First-principles data

aqueous [TiO(C<sub>3</sub>H<sub>2</sub>O<sub>4</sub>)(OH)<sub>2</sub>]²⁻ ion, square pyramidal, singlet, ligand bound by 2 carboxyl O; ligand, in any protonation state: malonate; B3LYP-D4/C-PCM with 12 explicit outer waters; mean bond length from Ti to the ligand's carboxyl O: 2.028 Å; mean bond length from Ti to oxo: 1.696 Å; mean bond length from Ti to hydroxide: 1.924 Å; number of hydrogen bonds donated to the outer waters: 2; number of hydrogen bonds accepted from the outer waters: 9
[Ti(C<sub>2</sub>O<sub>4</sub>)(OH)(H<sub>2</sub>O)<sub>3</sub>]⁺(aq), octahedral, singlet, ligand bound by 2 carboxyl O; ligand, in any protonation state: oxalate; B3LYP-D4/C-PCM with 12 explicit outer waters; mean bond length from Ti to the ligand's carboxyl O: 1.993 Å; mean bond length from Ti to hydroxide: 1.746 Å; mean bond length from Ti to water: 2.043 Å; number of hydrogen bonds donated to the outer waters: 7; number of hydrogen bonds accepted from the outer waters: 1
aqueous [Ti(C<sub>4</sub>H<sub>5</sub>NO<sub>4</sub>)(OH)<sub>2</sub>(H<sub>2</sub>O)] complex, octahedral, singlet, ligand bound by 1 amine N and 2 carboxyl O; ligand, in any protonation state: iminodiacetate; B3LYP-D4/C-PCM with 12 explicit outer waters; mean bond length from Ti to the ligand's carboxyl O: 2.014 Å; mean bond length from Ti to the ligand's amine N: 2.307 Å; mean bond length from Ti to hydroxide: 1.819 Å; mean bond length from Ti to water: 2.023 Å; number of hydrogen bonds donated to the outer waters: 5; number of hydrogen bonds accepted from the outer waters: 5
aqueous [Ti(C<sub>2</sub>O<sub>4</sub>)<sub>2</sub>(OH)<sub>2</sub>]²⁻ ion, octahedral, singlet, ligand bound by 4 carboxyl O; ligand, in any protonation state: oxalate; B3LYP-D4/C-PCM with 12 explicit outer waters; mean bond length from Ti to the ligand's carboxyl O: 2.068 Å; mean bond length from Ti to hydroxide: 1.814 Å; number of hydrogen bonds donated to the outer waters: 2; number of hydrogen bonds accepted from the outer waters: 9
aqueous-phase [TiO(C<sub>2</sub>H<sub>4</sub>O<sub>2</sub>)(H<sub>2</sub>O)<sub>4</sub>]2+, octahedral, singlet, ligand bound by 1 carboxyl O, protonated at carboxyl O; ligand, in any protonation state: acetate; B3LYP-D4/C-PCM with 12 explicit outer waters; mean bond length from Ti to the ligand's carboxyl O: 2.536 Å; mean bond length from Ti to oxo: 1.640 Å; mean bond length from Ti to water: 2.045 Å; number of hydrogen bonds donated to the outer waters: 8; number of hydrogen bonds accepted from the outer waters: 3
aqueous [Ti(C<sub>6</sub>H<sub>8</sub>N<sub>3</sub>O<sub>2</sub>)(OH)<sub>3</sub>] complex, octahedral, singlet, ligand bound by 1 amine N, 1 carboxyl O and 1 ring N, protonated at ring N; ligand, in any protonation state: L-histidinate; B3LYP-D4/C-PCM with 12 explicit outer waters; mean bond length from Ti to the ligand's carboxyl O: 2.123 Å; mean bond length from Ti to the ligand's ring N: 2.229 Å; mean bond length from Ti to the ligand's amine N: 2.248 Å; mean bond length from Ti to hydroxide: 1.844 Å; number of hydrogen bonds donated to the outer waters: 3; number of hydrogen bonds accepted from the outer waters: 6